Relaxed structures from a DFT study of NH2NH adsorbed on Mo(110) precovered with 6.2 I per nm²

They can include metastable forms and reference structures, such as a clean host or a free molecule. Learned potentials proposed many of the starting structures, and made any amorphous part.

A slab (H3I7Mo64N2), relaxed in rev-vdW-DF2 with the first 32 atoms held:
76
Lattice="10.9074 0 0 -3.6358 10.2836 0 0 0 22.5" pbc="T T F"
Mo 0 0 6
Mo 2.727 0 6
Mo 5.454 0 6
Mo 8.181 0 6
Mo -0.909 2.571 6
Mo 1.818 2.571 6
Mo 4.545 2.571 6
Mo 7.272 2.571 6
Mo -1.818 5.142 6
Mo 0.909 5.142 6
Mo 3.636 5.142 6
Mo 6.363 5.142 6
Mo -2.727 7.713 6
Mo 0 7.713 6
Mo 2.727 7.713 6
Mo 5.454 7.713 6
Mo 0.909 1.285 8.226
Mo 3.636 1.285 8.226
Mo 6.363 1.285 8.226
Mo 9.089 1.285 8.226
Mo 0 3.856 8.226
Mo 2.727 3.856 8.226
Mo 5.454 3.856 8.226
Mo 8.181 3.856 8.226
Mo -0.909 6.427 8.226
Mo 1.818 6.427 8.226
Mo 4.545 6.427 8.226
Mo 7.272 6.427 8.226
Mo -1.818 8.998 8.226
Mo 0.909 8.998 8.226
Mo 3.636 8.998 8.226
Mo 6.363 8.998 8.226
Mo -0.896 10.26 10.435
Mo 5.452 0.006 10.461
Mo 8.171 0.012 10.459
Mo -0.893 2.561 10.457
Mo 1.818 2.561 10.468
Mo 4.52 2.577 10.464
Mo 7.272 2.579 10.467
Mo -1.816 5.139 10.471
Mo 3.638 5.139 10.466
Mo 6.378 5.131 10.451
Mo 0.891 5.154 10.451
Mo -0.003 7.713 10.464
Mo 2.737 7.71 10.454
Mo 5.455 7.716 10.46
Mo 8.168 7.718 10.462
Mo -3.63 10.278 10.468
Mo 8.233 3.821 12.549
Mo 4.599 6.422 12.536
Mo -0.96 6.463 12.546
Mo 0.947 8.98 12.543
Mo 6.305 9.041 12.545
Mo 0.994 1.234 12.55
Mo 6.302 1.344 12.553
Mo 2.692 3.934 12.561
Mo 9.096 1.29 12.735
Mo 1.816 6.443 12.742
Mo 7.26 6.414 12.742
Mo 3.638 9.011 12.729
Mo 3.656 1.275 12.777
Mo 5.42 3.845 12.774
Mo 0.034 3.856 12.756
Mo -1.82 8.991 12.764
N 3.849 3.716 14.312
N 3.721 2.363 14.782
I 7.356 0.601 14.993
I 0.015 1.96 15.026
I 7.116 4.476 15.011
I 0.041 5.699 14.992
I 3.566 7.113 15.018
I 7.32 8.283 14.989
H 3.818 4.389 15.089
I -0.041 9.494 15.078
H 4.539 2.077 15.343
H 2.86 2.246 15.342

A slab (H3I7Mo64N2), relaxed in rev-vdW-DF2 with the first 32 atoms held:
76
Lattice="10.9074 0 0 -3.6358 10.2836 0 0 0 22.5" pbc="T T F"
Mo 0 0 6
Mo 2.727 0 6
Mo 5.454 0 6
Mo 8.181 0 6
Mo -0.909 2.571 6
Mo 1.818 2.571 6
Mo 4.545 2.571 6
Mo 7.272 2.571 6
Mo -1.818 5.142 6
Mo 0.909 5.142 6
Mo 3.636 5.142 6
Mo 6.363 5.142 6
Mo -2.727 7.713 6
Mo 0 7.713 6
Mo 2.727 7.713 6
Mo 5.454 7.713 6
Mo 0.909 1.285 8.226
Mo 3.636 1.285 8.226
Mo 6.363 1.285 8.226
Mo 9.089 1.285 8.226
Mo 0 3.856 8.226
Mo 2.727 3.856 8.226
Mo 5.454 3.856 8.226
Mo 8.181 3.856 8.226
Mo -0.909 6.427 8.226
Mo 1.818 6.427 8.226
Mo 4.545 6.427 8.226
Mo 7.272 6.427 8.226
Mo -1.818 8.998 8.226
Mo 0.909 8.998 8.226
Mo 3.636 8.998 8.226
Mo 6.363 8.998 8.226
Mo 1.831 2.562 10.443
Mo 7.268 2.599 10.419
Mo -0.028 7.706 10.419
Mo 8.173 0.005 10.48
Mo 10.898 0.008 10.466
Mo 4.554 2.574 10.458
Mo 9.995 2.57 10.474
Mo -1.806 5.133 10.462
Mo 0.909 5.145 10.474
Mo 3.625 5.148 10.466
Mo 6.363 5.143 10.463
Mo 2.72 7.718 10.48
Mo 5.468 7.703 10.461
Mo 8.179 7.712 10.463
Mo -0.909 10.274 10.458
Mo 1.832 10.274 10.464
Mo 3.606 1.307 12.519
Mo 0.074 3.804 12.544
Mo 7.319 6.394 12.543
Mo 8.982 1.321 12.568
Mo 5.42 3.863 12.551
Mo 1.749 6.516 12.568
Mo 3.754 8.915 12.594
Mo -1.836 9.028 12.551
Mo 0.903 1.285 12.736
Mo 8.161 3.835 12.736
Mo 2.726 3.862 12.735
Mo 4.554 6.412 12.748
Mo -0.895 6.453 12.736
Mo 6.38 8.995 12.748
Mo 6.34 1.263 12.773
Mo 0.922 9.027 12.772
N 2.073 10.104 14.282
N 3.201 9.307 14.729
I 10.042 0.61 15.027
I 2.659 1.977 15.032
I 6.437 3.076 15.028
I -0.989 4.556 14.965
I 2.772 5.756 15.027
I 6.327 7.095 15.015
I -0.754 8.332 15.028
H 5.181 0.196 15.087
H 2.889 8.491 15.278
H 3.866 9.874 15.278
